Computed values

When amorphous Ca2Sc2O5 on SiGe is calculated with DFT-r2SCAN (remark: a learned potential made the glass; this method failed its lab check), the dielectric layer mass density is 3.201 g/cm3 and the ion-clamped dielectric constant of the insulator is 3.581.
When amorphous Al0.8Sc0.2O1.5 on Si is calculated with DFT-r2SCAN (remark: a learned potential made the glass; this method failed its lab check), the dielectric layer mass density is 3.161 g/cm3 and the ion-clamped dielectric constant of the insulator is 3.013.
We ran DFT-r2SCAN on a-Sc0.7Sn0.3O1.65 on a Si substrate (remark: a learned potential made the glass; this method failed its lab check) and found that its dielectric layer mass density is 4.600 g/cm3 and its ion-clamped dielectric constant of the insulator is 4.070.
When a-Ca0.9Mg0.1O on a 4H-SiC substrate is calculated with DFT-r2SCAN (remark: a learned potential made the glass), the dielectric layer mass density is 2.932 g/cm3 and the ion-clamped dielectric constant of the insulator is 3.296.
We ran DFT-r2SCAN on amorphous Sc0.8Al0.2O1.5 on Si (remark: a learned potential made the glass; this method failed its lab check) and found that its dielectric layer mass density is 3.555 g/cm3 and its ion-clamped dielectric constant of the insulator is 3.908.
When a-Al0.9Si0.1O0.34N0.8 on a GaN substrate is calculated with DFT-r2SCAN (remark: a learned potential made the glass), the dielectric layer mass density is 3.029 g/cm3 and the ion-clamped dielectric constant of the insulator is 3.845.
We ran DFT-r2SCAN on a-Sc0.8Mg0.2O1.4 on a GaN substrate (remark: a learned potential made the glass) and found that its dielectric layer mass density is 3.576 g/cm3 and its ion-clamped dielectric constant of the insulator is 3.967.
We ran DFT-r2SCAN on a-Ti0.8Sr0.2O1.8 on a 4H-SiC substrate (remark: a learned potential made the glass) and found that its dielectric layer mass density is 3.453 g/cm3 and its ion-clamped dielectric constant of the insulator is 4.071.
When a-Ti0.9Y0.1O1.95 on a Si substrate is calculated with DFT-r2SCAN (remark: a learned potential made the glass; this method failed its lab check), the dielectric layer mass density is 3.487 g/cm3 and the ion-clamped dielectric constant of the insulator is 4.427.
We ran DFT-r2SCAN on amorphous Sr0.7Ta0.3O1.45 on GaN (remark: a learned potential made the glass) and found that its dielectric layer mass density is 5.335 g/cm3 and its ion-clamped dielectric constant of the insulator is 3.194.
We ran DFT-r2SCAN on a-Al0.9B0.1O1.5 on a Si substrate (remark: a learned potential made the glass; this method failed its lab check) and found that its dielectric layer mass density is 2.873 g/cm3 and its ion-clamped dielectric constant of the insulator is 2.635.
We ran DFT-r2SCAN on a-Ti0.7Ge0.3O2 on an InGaP2 substrate (remark: a learned potential made the glass; this method failed its lab check) and found that its dielectric layer mass density is 3.131 g/cm3 and its ion-clamped dielectric constant of the insulator is 3.585.
When a-Nb2O5 on a monolayer MoSe2 substrate is calculated with DFT-r2SCAN (remark: a learned potential made the glass; this method failed its lab check), the dielectric layer mass density is 3.874 g/cm3 and the ion-clamped dielectric constant of the insulator is 4.144.
When a-Al2O3 on a SiGe substrate is calculated with DFT-r2SCAN (remark: a learned potential made the glass; this method failed its lab check), the dielectric layer mass density is 3.015 g/cm3 and the ion-clamped dielectric constant of the insulator is 2.713.
We ran DFT-r2SCAN on a-Sc0.7Ta0.3O1.8 on a GaN substrate (remark: a learned potential made the glass) and found that its dielectric layer mass density is 5.198 g/cm3 and its ion-clamped dielectric constant of the insulator is 4.100.
We ran DFT-r2SCAN on amorphous Ti0.9Sc0.1O1.95 on monolayer WSe2 (remark: a learned potential made the glass; this method failed its lab check) and found that its dielectric layer mass density is 3.324 g/cm3 and its ion-clamped dielectric constant of the insulator is 4.482.
When a-Sc0.7Al0.3O1.5 on a Si substrate is calculated with DFT-r2SCAN (remark: a learned potential made the glass; this method failed its lab check), the dielectric layer mass density is 3.483 g/cm3 and the ion-clamped dielectric constant of the insulator is 3.746.
We ran DFT-r2SCAN on a-Al0.8P0.2O1.7 on a Si substrate (remark: a learned potential made the glass; this method failed its lab check) and found that its dielectric layer mass density is 2.530 g/cm3 and its ion-clamped dielectric constant of the insulator is 2.348.
When a-SrO on a GaAs substrate is calculated with DFT-r2SCAN (remark: a learned potential made the glass; this method failed its lab check), the dielectric layer mass density is 4.264 g/cm3 and the ion-clamped dielectric constant of the insulator is 3.365.
We ran DFT-r2SCAN on amorphous Al0.9Ti0.1O1.55 on GaN (remark: a learned potential made the glass) and found that its dielectric layer mass density is 2.996 g/cm3 and its ion-clamped dielectric constant of the insulator is 2.856.
We ran DFT-r2SCAN on a-Ti0.9Sc0.1O1.95 on a Ge substrate (remark: a learned potential made the glass; this method failed its lab check) and found that its dielectric layer mass density is 3.324 g/cm3 and its ion-clamped dielectric constant of the insulator is 4.482.
When a-Ti0.8Mg0.2O1.8 on a GaN substrate is calculated with DFT-r2SCAN (remark: a learned potential made the glass), the dielectric layer mass density is 3.216 g/cm3 and the ion-clamped dielectric constant of the insulator is 4.229.
When amorphous Al0.8Zr0.2O1.6 on 3C-SiC is calculated with DFT-r2SCAN (remark: a learned potential made the glass; this method failed its lab check), the dielectric layer mass density is 3.479 g/cm3 and the ion-clamped dielectric constant of the insulator is 3.009.
We ran DFT-r2SCAN on a-Ca0.7Si0.3O1.3 on a 4H-SiC substrate (remark: a learned potential made the glass) and found that its dielectric layer mass density is 2.873 g/cm3 and its ion-clamped dielectric constant of the insulator is 2.850.